| Formula | Space group | Case | Theory | Remark | Average electron speed at the Fermi level [10⁵ m/s] |
|---|---|---|---|---|---|
| orthorhombic TiHfGe2 | #38 | +2% biaxial strain in the (001) plane | PBE | doubtful | 3.571 |
| hexagonal ZrHfN2 | #187 | - | PBEsol+SOC | doubtful | 4.701 |